Computed values

Calculations on orthorhombic Sn3InNb10Ti2 (Pmmm, No. 47) with r²SCAN yield a DOS at the Fermi level (SOC included) of 1.31 per eV per atom.

With r²SCAN, we obtain for tetragonal SnVHf10Sb4 (I422, No. 97) a DOS at the Fermi level (SOC included) of 0.65 per eV per atom.

With r²SCAN+rVV10, we obtain for orthorhombic OsTaTe4 (Pmn21, No. 31) a DOS at the Fermi level (SOC included) of 0.38 per eV per atom.

Calculations on orthorhombic IrRu5Cr2 (Amm2, No. 38) with r²SCAN yield a DOS at the Fermi level (SOC included) of 0.57 per eV per atom and a spin-orbit-corrected cohesive energy E_coh of 5.52 eV per atom.

Calculations on monoclinic RuAg2TlF8 (P2/m, No. 10) with r²SCAN yield a DOS at the Fermi level (SOC included) of 0.24 per eV per atom.

With r²SCAN, we obtain for orthorhombic SnTa5 (Cmmm, No. 65) a DOS at the Fermi level (SOC included) of 0.56 per eV per atom.

Calculations on tetragonal Pt7HfCa2As3 (I-4m2, No. 119) with r²SCAN yield a DOS at the Fermi level (SOC included) of 0.31 per eV per atom.

Calculations on orthorhombic Cu6Pt6Y (Immm, No. 71) with r²SCAN yield a DOS at the Fermi level (SOC included) of 0.33 per eV per atom and a spin-orbit-corrected cohesive energy E_coh of 4.86 eV per atom.

With r²SCAN, we obtain for orthorhombic Hf4GeC2 (Cmcm, No. 63) a DOS at the Fermi level (SOC included) of 0.34 per eV per atom.

With r²SCAN, we obtain for YAu3 (P63/mmc) a DOS at the Fermi level (SOC included) of 0.37 per eV per atom.

With r²SCAN, we obtain for MgAg4Au (C2/m) a DOS at the Fermi level (SOC included) of 0.27 per eV per atom.

With r²SCAN, we obtain for orthorhombic FeSbSe (Pmn21, No. 31) a DOS at the Fermi level (SOC included) of 0.06 per eV per atom.

With r²SCAN, we obtain for hexagonal HfGe (P63/mmc, No. 194) a DOS at the Fermi level (SOC included) of 0.09 per eV per atom.

Calculations on tetragonal PtNi2Y5 (I4/mcm, No. 140) with r²SCAN yield a DOS at the Fermi level (SOC included) of 0.96 per eV per atom and a spin-orbit-corrected cohesive energy E_coh of 4.87 eV per atom.

With r²SCAN, we obtain for Au7Al3 (P63mc) a DOS at the Fermi level (SOC included) of 0.31 per eV per atom.

With r²SCAN, we obtain for orthorhombic IrRuFeV (Pmmm, No. 47) a DOS at the Fermi level (SOC included) of 0.67 per eV per atom and a spin-orbit-corrected cohesive energy E_coh of 5.70 eV per atom.

With r²SCAN, we obtain for tetragonal Au2CuPd5 (I4/mmm, No. 139) a DOS at the Fermi level (SOC included) of 0.83 per eV per atom.

With r²SCAN, we obtain for monoclinic Au5Ag5Mg2 (C2/m, No. 12) a DOS at the Fermi level (SOC included) of 0.25 per eV per atom.

Calculations on tetragonal Al2AgPtLa (P4/nmm, No. 129) with r²SCAN yield a DOS at the Fermi level (SOC included) of 0.62 per eV per atom.

Calculations on tetragonal Pd9V2Hf (P4/mmm, No. 123) with r²SCAN yield a DOS at the Fermi level (SOC included) of 0.46 per eV per atom.

Calculations on tetragonal ZrHfMg2 (P4mm, No. 99) with r²SCAN yield a DOS at the Fermi level (SOC included) of 0.51 per eV per atom and a spin-orbit-corrected cohesive energy E_coh of 3.77 eV per atom.

With r²SCAN, we obtain for tetragonal Au5AgNb4 (P4/mmm, No. 123) a DOS at the Fermi level (SOC included) of 0.65 per eV per atom.

Calculations on hexagonal Rh6HfSi4 (P-6m2, No. 187) with r²SCAN yield a DOS at the Fermi level (SOC included) of 0.33 per eV per atom and a spin-orbit-corrected cohesive energy E_coh of 6.04 eV per atom.

With r²SCAN, we obtain for tetragonal NiTi4Sb2 (I4/mcm, No. 140) a DOS at the Fermi level (SOC included) of 0.51 per eV per atom.